First-principles data

We ran Boltzmann equation in r²SCAN on chalcopyrite ZnSiAs2 [I-42d] (temperature: 600) and found that its mean lattice thermal conductivity at 600 K by the Boltzmann equation in r2SCAN is 9.85 W/(m K), its lattice thermal conductivity in its worst direction at 600 K by the Boltzmann equation in r2SCAN is 9.29 W/(m K), its ratio of the best direction's lattice thermal conductivity to the worst's at 600 K by the Boltzmann equation in r2SCAN is 1.09 and its mean width of the phonons, as a share of their frequency, at 600 K by the Boltzmann equation in r2SCAN is 1.16 %.
When In1 S6 Sc3 [C2] (temperature: 600) is calculated with Boltzmann equation in r²SCAN, the mean lattice thermal conductivity at 600 K by the Boltzmann equation in r2SCAN is 1.20 W/(m K), the lattice thermal conductivity in its worst direction at 600 K by the Boltzmann equation in r2SCAN is 0.99 W/(m K), the ratio of the best direction's lattice thermal conductivity to the worst's at 600 K by the Boltzmann equation in r2SCAN is 1.45, the mean width of the phonons, as a share of their frequency, at 600 K by the Boltzmann equation in r2SCAN is 5.13 % and the share of the lattice thermal conductivity that is tunnelling between modes at 600 K by the Boltzmann equation in r2SCAN is 34.55 %.
When Cu2 S1 Se3 Si1 Zn1 [Cm] (temperature: 600) is calculated with Boltzmann equation in r²SCAN, the mean lattice thermal conductivity at 600 K by the Boltzmann equation in r2SCAN is 2.52 W/(m K), the lattice thermal conductivity in its worst direction at 600 K by the Boltzmann equation in r2SCAN is 2.44 W/(m K), the ratio of the best direction's lattice thermal conductivity to the worst's at 600 K by the Boltzmann equation in r2SCAN is 1.07, the mean width of the phonons, as a share of their frequency, at 600 K by the Boltzmann equation in r2SCAN is 5.85 % and the share of the lattice thermal conductivity that is tunnelling between modes at 600 K by the Boltzmann equation in r2SCAN is 6.44 %.
We ran Boltzmann equation in r²SCAN+rVV10 on Ga2Te3 [Cc] (temperature: 600) and found that its mean lattice thermal conductivity at 600 K by the Boltzmann equation in r2SCAN is 1.53 W/(m K), its lattice thermal conductivity in its worst direction at 600 K by the Boltzmann equation in r2SCAN is 1.25 W/(m K), its ratio of the best direction's lattice thermal conductivity to the worst's at 600 K by the Boltzmann equation in r2SCAN is 1.41, its mean width of the phonons, as a share of their frequency, at 600 K by the Boltzmann equation in r2SCAN is 2.69 % and its share of the lattice thermal conductivity that is tunnelling between modes at 600 K by the Boltzmann equation in r2SCAN is 6.54 %.